DFT results

With G0W0 from r2SCAN, with spin-orbit coupling where it matters, averaged at 300 K, over all directions, we obtain for BiCa<sub>3</sub>I<sub>3</sub> (Pm-3m, No. 221) an average effective mass of holes in one-shot GW of 0.404 m₀. With DFT-r2SCAN, we obtain for WCdMg<sub>2</sub>O<sub>6</sub> (R3, No. 146) a high-frequency dielectric constant ε<sub>∞</sub> of 4.26, a wavenumber of the lowest optical phonon at the Γ point of 108 1/cm and a wavenumber of the highest vibrational mode at the Brillouin zone center with TO–LO splitting of 815 1/cm. With r2SCAN+rVV10, we obtain for GaGeI (Cmcm, No. 63) a r2SCAN-BTE κ<sub>l</sub> ∥ a at 300 K of 10.07 W m⁻¹ K⁻¹, a phonon thermal conductivity along b at 300 K from r²SCAN Boltzmann transport calculations of 0.75 W m⁻¹ K⁻¹, a κ<sub>L</sub> along c at 300 K (r2SCAN-BTE) of 6.07 W m⁻¹ K⁻¹, a Λ at κ<sub>cum</sub>/κ<sub>L</sub> = 0.5 (r2SCAN phonon BTE, 300 K) of 28.4 nm, an isotope-pure κ<sub>ph</sub> at T = 300 K, averaged over directions (BTE, r2SCAN) of 5.73 W m⁻¹ K⁻¹ and a τ<sub>4ph</sub>⁻¹/τ<sub>tot</sub>⁻¹ for heat-carrying modes (r2SCAN-BTE, T = 300 K) of 19.4 %. Calculations on Zn<sub>3</sub>Fe<sub>2</sub> (I4/mmm, No. 139) with r2SCAN+rVV10 yield an average volume per atom of 12.7 Å³/atom. Calculations on V<sub>3</sub>SrO<sub>8</sub> (C2/c, No. 15) (temperature: 300) with r2SCAN+U (remark: without scattering by spins) yield a lattice thermal conductivity along the most conductive direction at 300 K (BTE, r2SCAN+U) of 3.10 W m⁻¹ K⁻¹, a κ<sub>l</sub>,avg (300 K, isotopically pure, BTE, r²SCAN+U) of 2.35 W m⁻¹ K⁻¹, a κ<sub>ph</sub>,a (300 K, r2SCAN+U BTE) of 2.02 W m⁻¹ K⁻¹, a r2SCAN+U phonon thermal conductivity in the b direction at 300 K from the Boltzmann transport equation of 3.10 W m⁻¹ K⁻¹ and a c-axis lattice thermal conductivity at 300 K from the Boltzmann transport equation with r2SCAN+U of 2.00 W m⁻¹ K⁻¹. With r2SCAN+rVV10, we obtain for Sb<sub>8</sub>Te<sub>9</sub> (R-3m, No. 166) a bulk elastic modulus of 33 GPa. With DFT-r2SCAN, we obtain for Al<sub>2</sub>Cu<sub>5</sub>Pd (P-4m2, No. 115) a hyperbolic bandwidth of 0.00 eV, a C* of 29, a lightness index L* of 84.9, an a* (+ red, − green) of 8, a CIE 1976 colour parameter b* of 28 and a lowest of the three principal plasma energies of 8.02 eV. Calculations on ScAgS<sub>2</sub> (P-3m1, No. 164) with DFT-HSE06 yield a calculated band-gap energy of 1.94 eV.